DFT results

## HfTi₂Au₂NiAl₃ (space group Amm2)
PBEsol results
volume: 16 Å³ per atom

## Cu₃Ni (space group I4/mmm)
HSE06 results
formation energy: 0.1 eV per atom

## ScZn2 (space group P6/mmm)
PBEsol results
volume: 17 Å³ per atom

## HfZrCdAg (space group P4mm)
PET-MAD-S 1.6 (machine-learned potential) results
remark: doubtful: it relaxed to a cell whose proportions differ from the given one's by over 8%
elastic constant C44: 60.47 GPa
Poisson's ratio (Hill average): 0.328
longitudinal speed of sound in a polycrystal: 3.606 km/s
transverse speed of sound in a polycrystal: 1.824 km/s
elastic Debye temperature: 221.9 K

## MgHfRuRh (space group F4̄3m)
rSCAN results
formation energy: -0.7 eV per atom

## MgCaO₂ (space group Pmmn)
HSE06+BSE results
binding energy of the lowest direct exciton: 0.665 eV
refractive index at 589 nm with excitons: 1.897

## NaCaP (space group F4̄3m)
LDA (VWN) results
computed smallest direct gap: 1.948 eV

## rhombohedral Bi₂Se₃ (space group R3̄m), uniaxial strain ∥ [112̄0]: -1.2%
rVV10 results
energy relative to the unstrained cell: 0.790 meV/atom
uniaxial stress, positive in tension: -0.708 GPa

## Cu₃Al₅ (space group Fmm2)
r²SCAN results
density: 4.843 g/cm³
mean distance to the nearest neighbour: 2.613 Å
lattice constant a: 5.420 Å
lattice constant b: 7.505 Å
lattice constant c: 10.98 Å
mean distance from the Cu site to its 12 nearest neighbours: 2.682 Å

## L12 MnNi3 (space group Pm-3m), +2% uniaxial strain along [001]
LDA results
remark: without LO-TO splitting
highest zone-center phonon frequency: 306 cm⁻¹

## trigonal BaSi₂, at 2 GPa
PBEsol results
density of states within about 0.2 eV of the Fermi level: 0.382 states/eV per atom
shear modulus (Hill average): 43.50 GPa
Young's modulus (Hill average): 107.3 GPa
elastic constant C11: 134.7 GPa
elastic constant C12: 45.18 GPa
elastic constant C13: 42.03 GPa

## TiPtSi (space group F4̄3m), at 12 GPa
PBEsol results
volume: 16 Å³ per atom

## VH (space group Cccm), in the TaH lattice
WC results
density of states within about 0.2 eV of the Fermi level: 0.516 states/eV per atom
mean Fermi velocity: 3.028 10⁵ m/s

## Ir₃PtCu₄ (space group P4/mmm), in the Ir₃PtAl₄ lattice
PBEsol results
density of states within about 0.2 eV of the Fermi level: 1.625 states/eV per atom

## MoZnAl₂ (space group I4̄m2)
PET-OMat-S (machine-learned potential) results
formation energy: -0.2 eV per atom

## Cs₂MgBr₄ (space group I4/mmm)
G0W0+BSE results
binding energy of the lowest direct exciton: 0.779 eV
energy of the lowest bright exciton: 5.967 eV
refractive index at 589 nm with excitons: 1.766

## LaIn₂Ge₂ (space group P3̄m1)
HSE06 results
formation energy: -0.4 eV per atom

## K₂PtSb₂ (space group Cmcm)
MACE-MPA-0+D3(BJ) (machine-learned potential) results
remark: without LO-TO splitting
highest zone-center phonon frequency: 199 cm⁻¹

## Li3VS2Se2 (space group Cmm2)
PET-MAD-S 1.6 (machine-learned potential) results
formation energy: -1.2 eV per atom

## Ga₇P₆Sb (space group R3m)
r²SCAN results
volume: 21 Å³ per atom

## ZnHgPb₂O₆ (space group R3)
HSE06 results
mean electron effective mass: 0.11 electron masses

## As₄Se₃Te₃ (space group Cm), biaxially strained by -1% in the (100) plane
evGW@r2SCAN results
computed band gap: 0.8 eV
lab value: unstrained As2Se1.5Te1.5 (alloy, amorphous): optical gap 0.94 eV (optical absorption edge)

## CsSrH₂F (space group P4/mmm)
PET-MAD-S 1.6 (machine-learned potential) results
remark: without LO-TO splitting
highest zone-center phonon frequency: 1057 cm⁻¹

## V2MoAu (space group P4/mmm)
r2SCAN+SOC results
volume: 15 Å³ per atom